GaSb (F-43m) with 6.25% of the Ga atoms replaced by Cd (1.1×10²¹ cm⁻³), ordered neutral dopants, lattice constants fixed at pristine r2SCAN+rVV10 values by r2SCAN (remark: not checked against measurements) => change from spin-orbit coupling in the Fermi level's depth in the band (undoped host with as many holes in rigid bands) 0.197 eV
GaAlAs2 (P-4m2) with Zn on 3.12% of the Al sites (3.4×10²⁰ cm⁻³), ordered alloy, periodic array of neutral dopants, at the undoped r2SCAN lattice by r2SCAN (remark: not checked against measurements) => change from spin-orbit coupling in the Fermi level's depth in the band (undoped host with as many holes in rigid bands) 0.074 eV
Zn2SnO4 (P4122) with Ge on 3.12% of the Zn sites (7.7×10²⁰ cm⁻³), periodic array of neutral dopants, site beside 6 O, at the undoped r2SCAN lattice, site symmetry 2 by r2SCAN (remark: not checked against measurements; another form is close in energy, and other methods may prefer it) => change from spin-orbit coupling in the Fermi level's depth in the band (undoped host with as many electrons in rigid bands) 0.000 eV
wurtzite CdS (P63mc) with Br on 1.39% of the S sites (2.8×10²⁰ cm⁻³), periodic array of neutral dopants, at the undoped r2SCAN+rVV10 lattice by r2SCAN (remark: not checked against measurements) => change from spin-orbit coupling in the Fermi level's depth in the band (undoped host with as many electrons in rigid bands) -0.001 eV
GaSb (F-43m) at a substitutional S doping level of 5.5×10²⁰ cm⁻³ (Sb-site dopant fraction x = 3.12%), ordered neutral dopants, lattice constants fixed at pristine r2SCAN+rVV10 values by r2SCAN (remark: not checked against measurements) => change from spin-orbit coupling in the Fermi level's depth in the band (undoped host with as many electrons in rigid bands) -0.003 eV
AlP (F-43m) at a substitutional Cd doping level of 7.6×10²⁰ cm⁻³ (Al-site dopant fraction x = 3.12%), periodically repeated neutral dopants, lattice constants fixed at the undoped r2SCAN values by r2SCAN (remark: not checked against measurements) => change from spin-orbit coupling in the Fermi level's depth in the band (undoped host with as many holes in rigid bands) 0.019 eV